[PBE+D3(BJ)] Cu₇InO₄ (C2/m, no. 12): computed largest energy gap near the Fermi level = 0.361 eV, computed electronic gap between occupied and empty levels = 0.361 eV